DFT results

crystal & space group & functional & remark & result \\
\hline
dysprosium stannate & Fd$\bar{3}$m & r2SCAN0 & without LO-TO splitting & highest phonon wavenumber at q = 0 (without LO–TO splitting) 788 cm^-1 \\
MoFe$_{2}$ Laves phase (11$\bar{2}$0) & - & r2SCAN meta-GGA & - & surface energy per unit area 2.7 J m-2 \\
BaSnS2 & P21/c & r2SCAN+rVV10 & - & aa component of the lattice thermal conductivity tensor at room temperature (BTE with r2SCAN force constants) 1.68 W/mK; phonon thermal conductivity along b at room temperature from r²SCAN Boltzmann transport calculations 0.81 W/mK; c-axis κ$_{lat}$ at room temperature from first-principles Boltzmann transport (r²SCAN) 1.53 W/mK; thermal-conductivity-weighted median phonon mean free path at room temperature from r2SCAN BTE calculations 14.0 nm; isotopically pure average lattice thermal conductivity at room temperature (r2SCAN, BTE) 1.33 W/mK; 4ph scattering rate Γ$_{4ph}$ normalised by the total rate for heat-carrying modes at room temperature (BTE with r2SCAN force constants) 7.7 % \\
Sm$_{2}$Mo$_{2}$C$_{3}$ (001) & C2/m & r2SCAN meta-GGA & - & workfunction 2.5 eV \\
InGa$_{2}$Te$_{3}$ & C2/m & r2SCAN meta-GGA & - & ε$_{elec}$ from r2SCAN 12.34 \\
Ta$_{2}$W & I4/mmm & r2SCAN meta-GGA & - & density 17.53 g/cm3; signed distance to the hull of all other phases (positive above) -1 meV per atom; E$_{coh}$ 8.04 eV/atom; electronic DOS g(E$_{F}$) 0.89 per eV per atom \\
ZrMoP & P$\bar{6}$2m & r2SCAN meta-GGA & - & modulus of rigidity 121 GPa; Young's modulus E 304 GPa \\
Mg2MnF6 & P42/mnm & r2SCAN meta-GGA & the magnetic order is undecided & magnetic moment 0.6 μB/atom \\